BaAgSbO4 (P-42c) by LAK => calculated electronic band gap 1.8 eV
Hf3SSe2Te3 (P3m1, No. 156), -1.6% biaxial strain in the (0001) plane by OFR2 => calculated electronic band gap 0.0 eV
CIN (P4/nmm, No. 129) by r2SCAN+rVV10 => calculated electronic band gap 4.3 eV
LaGaO3 (Pm-3m) by TPSSh => calculated electronic band gap 4.2 eV [experimental value: LaGaO3 (orthorhombic perovskite, Pnma): band gap 4.4 eV]
HfAlNbN3 (P3m1) by LAK => calculated electronic band gap 0.0 eV
Mo2CrMn (Fm-3m) by PBEsol+SOC => calculated electronic band gap 0.0 eV
SnTiCa2PN3 (Pm, No. 6), +2.4% biaxial strain in the (001) plane by DFT-HSE06 => calculated electronic band gap 1.0 eV
Al5As3Se3 (Pmm2, No. 25), at 1 GPa by DD-r2SCANH => calculated electronic band gap 2.3 eV
beta′-RuTa, at 12 GPa by DFT-HSE06 => calculated electronic band gap 0.0 eV
SnHfS3Se (Cm, No. 8), -2.4% uniaxial strain along [010], other dimensions held by DFT (LDA) => calculated electronic band gap 0.0 eV
ZnGaAlSe4 (I-4) by DFT (LDA) => calculated electronic band gap 1.9 eV
Pt2MnMgN (P4/mmm, No. 123) by DFT-HSE06 (remark: not the ground state) => calculated electronic band gap 0.0 eV